1. tetragonal Cs2SrCdAs2 [P-4m2, #115]: DFT (r2SCAN) lattice constant a 5.018 Å, lattice constant c 8.592 Å, density 4.725 g/cm³, mean distance to the nearest neighbour 3.278 Å, mean distance from Sr to its 4 nearest neighbours 2.998 Å